Calculated properties

ωB97M-V/SMD//B3LYP-D4 run on second activated complex formed when an aqueous HF2⁻ ion cleaves the tin–oxygen bond of the SnO2 model compound Sn(OH)3-OSn(OH)3, 6 further explicit waters, etchant at 1 mol/L, a path on which the metal first binds the new group; at this point: Sn-F forms finished: Sn-O Wiberg bond order (bond to the leaving group) = 0.43, intrinsic atomic orbital charge on the central Sn = 2.00 e, intrinsic atomic orbital charge on the leaving O = -0.87 e, Sn-F Wiberg bond order (forming bond) = 0.06
rev-vdW-DF2//r2SCAN+rVV10 run on Si(110), with one F on each top Si atom, etch step (*Si)SiF3 + H2O(g) → *SiH + SiF3(OH)(g) (H2O breaking the last Si-Si back bond; once the site has reacted with 2 F2), 1.25 nm² cell (remark: r2SCAN+rVV10 missed its lab check on barriers; may include the relief of strain in an etched pit) finished: reverse barrier (from the adsorbed products) = 3.16 eV
ωB97M-V/SMD//B3LYP-D4 run on water attack on the SiF2-NH Si-N bond of the cyclic silicon nitride cluster SiF2NH(SiH2NH) in aqueous solution, associative mechanism, in pure water, 3 extra water molecules treated explicitly (remark: this method missed its lab check) finished: electronic energy of the reactant complex relative to the separated reactants = -19.6 kJ/mol, electronic energy of the first transition state relative to the separated reactants (Si-O forms) = -20.1 kJ/mol, electronic energy of the first intermediate relative to the separated reactants (adduct) = -25.6 kJ/mol, electronic energy of the second transition state relative to the separated reactants (3 H transfers) = -16.0 kJ/mol, electronic energy of the second intermediate relative to the separated reactants (adduct) = -125.5 kJ/mol, electronic energy of the third transition state relative to the separated reactants (Si-N breaks) = -121.3 kJ/mol
rev-vdW-DF2//r2SCAN+rVV10 run on clean (110) surface of InP, reaction Mg (adatom) + In (top layer) → Mg (top layer) + In (adatom) (incorporation of an adatom), 1.47 nm² surface cell (remark: not checked against measurements) finished: incorporation energy (negative if favourable) = -0.70 eV